Simulation summary

With DFT-PBEsol, we obtain for high quartz (SiO2) (under uniaxial strain of +1.5% in the [1-100] direction) a lattice parameter along the a axis of 5.162 Å, a c lattice constant of 5.543 Å, a theoretical density of 2.360 g/cm³, a ⟨dNN⟩ of 1.627 Å, a shortest bond length from Si to its first coordination sphere of 1.625 Å and a first-shell Si bond distance (max.) of 1.628 Å. Measurements on unstrained SiO2 (β-quartz, P6222) find a = 4.999, c = 5.459 Å and a density of 2533 kg/m³ (high-temperature phase).
With DFT-r2SCAN, we obtain for WO3 [P-421m] (+1.5% uniaxial strain along [110]) a lattice parameter along the a axis of 7.611 Å, a c lattice constant of 3.868 Å, a theoretical density of 6.874 g/cm³, a ⟨dNN⟩ of 1.785 Å, a shortest bond length from W to its first coordination sphere of 1.770 Å and a first-shell W bond distance (max.) of 2.114 Å. Experiment gives unstrained WO3 (P21/c) a density of 7.16 g/cm³ (crystalline, approximate).
Calculations on MoSSe [P-3m1, trigonal] with PBE+D3(BJ) yield a lattice parameter along the a axis of 3.211 Å, a c lattice constant of 12.40 Å, a theoretical density of 6.205 g/cm³ and a ⟨dNN⟩ of 2.444 Å.
With DFT-PBE, we obtain for AuIn2 [R3m] (+1.5% uniaxial strain along [0001]) a lattice parameter along the a axis of 3.676 Å, a c lattice constant of 19.29 Å, a theoretical density of 9.416 g/cm³, a ⟨dNN⟩ of 2.886 Å, a shortest bond length from In to its first coordination sphere of 2.886 Å and a first-shell In bond distance (max.) of 2.887 Å. As measured, unstrained AuIn2 (Fm-3m) has a density of 10.3 g/cm³.
Calculations on CdMnGeO4 [Imma, orthorhombic] (biaxially strained by +1.2% in the (001) plane) with DFT-PBEsol yield a lattice parameter along the a axis of 6.092 Å, a unit-cell parameter b of 6.225 Å, a c lattice constant of 8.900 Å, a theoretical density of 5.982 g/cm³, a ⟨dNN⟩ of 1.982 Å and a shortest bond length from O to its first coordination sphere of 1.866 Å.
Calculations on Sc2GaAlO6 [P-6m2, hexagonal] (under uniaxial strain of +1.6% in the [0001] direction) with DFT-PBEsol yield a lattice parameter along the a axis of 3.239 Å, a c lattice constant of 11.79 Å, a theoretical density of 4.378 g/cm³, a ⟨dNN⟩ of 1.947 Å, a shortest bond length from Ga to its first coordination sphere of 1.870 Å and a first-shell Ga bond distance (max.) of 1.992 Å.
With r2SCAN+D3(BJ), we obtain for Al8Te2Se3S3 [Cm, monoclinic] (biaxially strained by -1.5% in the (100) plane) a lattice parameter along the a axis of 16.81 Å, a unit-cell parameter b of 3.707 Å, a c lattice constant of 12.78 Å, a theoretical density of 3.369 g/cm³, a ⟨dNN⟩ of 2.408 Å and a shortest bond length from Al to its first coordination sphere of 2.330 Å.
Calculations on CaZrIn3Sn3 [P4mm] with DFT-PBE yield a lattice parameter along the a axis of 4.585 Å, a c lattice constant of 9.622 Å, a theoretical density of 6.830 g/cm³ and a ⟨dNN⟩ of 3.212 Å.